Simulation summary

At the SevenNet-0 (machine-learned potential) level, InYO3 (Pm, No. 6) (remark: doubtful: the cell and its end members may not have kept one structure) shows an energy of mixing ΔE_mix (reference states: Y2O3 and In2O3, both in space group P21/m) of 13.89 meV per atom.